DFT results

Calculations on Sr₂Au₄AgGa₃ (space group C222, orthorhombic) with HISS yield a N(E) within ~0.4 eV of EF of 0.355 states/eV per atom.
With HSEsol, we obtain for platinum replacing palladium (Pt_Pd) (site 3 of 3) in Pd₅Zn₆ (space group C2/m, monoclinic) (1/15 substitution) a N(E) within ~0.4 eV of EF of 0.233 states/eV per atom.
With mBEEF, we obtain for tungsten replacing molybdenum (W_Mo) in TiMoAlN (space group P6₃mc, hexagonal) (1/8 substitution) a N(E) within ~0.4 eV of EF of 0.568 states/eV per atom.
Calculations on Nb₃V₂CN₄ (space group P3m1, trigonal) with v2-sregTM yield a N(E) within ~0.4 eV of EF of 0.398 states/eV per atom.
Calculations on ZrTaV4 (space group F-43m) with r2SCAN-L yield a N(E) within ~0.4 eV of EF of 1.708 states/eV per atom.
With HSE06, we obtain for Sc₃Ru₂Pt (space group P-3m1, trigonal) a N(E) within ~0.4 eV of EF of 0.331 states/eV per atom.
With PBEsol, we obtain for the neutral titanium vacancy (V_Ti) in Ti₂WNi (space group Fm-3m, cubic) (32-atom supercell) a N(E) within ~0.4 eV of EF of 0.874 states/eV per atom.
With LDA, we obtain for Li substituting for Zn in Ir3CuZn4 (space group I4/mmm) (25% Li) a N(E) within ~0.4 eV of EF of 0.583 states/eV per atom.
Calculations on titanium replacing yttrium (Ti_Y) (8-fold site) in Y₃Pd₂Ga (space group P4/mmm, tetragonal) (1/12 substitution) with PBEsol yield a N(E) within ~0.4 eV of EF of 0.698 states/eV per atom.
With r2SCAN, we obtain for iridium replacing platinum (Ir_Pt) (site 1 of 5) in WPt₁₄Pd (space group P4/mmm, tetragonal) (1/28 substitution) a N(E) within ~0.4 eV of EF of 1.131 states/eV per atom.
With r2SCAN+SOC, we obtain for arsenic replacing tellurium (As_Te) in Ti₂Te₃ (space group R-3, rhombohedral) (1/18 substitution) a N(E) within ~0.4 eV of EF of 0.708 states/eV per atom.
With r2SCAN+D3(BJ)-ATM+SOC, we obtain for Zr₄In₂N (space group I4₁/amd, tetragonal) a N(E) within ~0.4 eV of EF of 0.569 states/eV per atom.
With r2SCAN, we obtain for the neutral scandium vacancy (V_Sc) (12-fold site) in Sc₄ZrCu (space group P4/mmm, tetragonal) (24-atom supercell) a N(E) within ~0.4 eV of EF of 1.217 states/eV per atom.
Calculations on In₂Al (space group Fddd, orthorhombic) with r2SCAN yield a N(E) within ~0.4 eV of EF of 0.423 states/eV per atom.
Calculations on WVO₄ (space group Pbcn, orthorhombic) with HSE06 (remark: not the ground state) yield a N(E) within ~0.4 eV of EF of 0.133 states/eV per atom, a spin polarization around the Fermi energy of 98.78 % and a largest local magnetic moment (spin contribution) of 1.784 μB.
Calculations on tin replacing antimony (Sn_Sb) (site 2 of 3) in La₂AuSb₄ (space group P-4m2, tetragonal) (doped with 12.5% tin) with PBEsol (remark: doubtful) yield a N(E) within ~0.4 eV of EF of 0.454 states/eV per atom.
With r2SCAN, we obtain for the neutral yttrium vacancy (V_Y) in Y₂GaSnGe (space group P2₁/m, monoclinic) (30-atom supercell) a N(E) within ~0.4 eV of EF of 0.520 states/eV per atom.
With PBEsol, we obtain for cadmium replacing aluminum (Cd_Al) (site 1 of 3) in AgAl₅ (space group P4/mmm, tetragonal) (1/20 substitution) a N(E) within ~0.4 eV of EF of 0.392 states/eV per atom.
With r2SCAN, we obtain for Ta substituting for Sn in MnSn2 (space group I4/mcm) (1 in 16) a N(E) within ~0.4 eV of EF of 0.585 states/eV per atom, a spin polarization around the Fermi energy of -27.17 %, a total spin moment ms of the cell of 25.83 μB and a largest local magnetic moment (spin contribution) of 3.752 μB.
Calculations on tungsten replacing vanadium (W_V) in TaNb₂VN₄ (space group P-6m2, hexagonal) (1/4 substitution) with r2SCAN+rVV10 yield a N(E) within ~0.4 eV of EF of 0.109 states/eV per atom.
Calculations on a neutral Zn-on-Ta antisite in TaMn4Zn (space group F-43m) (24-atom cell) with r2SCAN (remark: doubtful) yield a N(E) within ~0.4 eV of EF of 0.984 states/eV per atom, a total spin moment ms of the cell of 16.81 μB and a largest local magnetic moment (spin contribution) of 1.347 μB.
Calculations on zinc replacing gallium (Zn_Ga) (4-fold site) in Ca₂Ir₄Ga₃Al (space group P-4m2, tetragonal) (1/12 substitution) with PBEsol yield a N(E) within ~0.4 eV of EF of 0.420 states/eV per atom.
With v2-sregTM, we obtain for iridium replacing ruthenium (Ir_Ru) (site 2 of 3) in Sr₆Ru₃O₁₄ (space group P3, trigonal) (1/6 substitution) (remark: not the ground state) a N(E) within ~0.4 eV of EF of 0.310 states/eV per atom, a spin polarization around the Fermi energy of -38.44 %, a total spin moment ms of the cell of 10.97 μB and a largest local magnetic moment (spin contribution) of 1.886 μB.
Calculations on Lu substituting for Y in YZnGa2 (space group P4/mmm) (1 in 8) with PBEsol yield a N(E) within ~0.4 eV of EF of 0.336 states/eV per atom.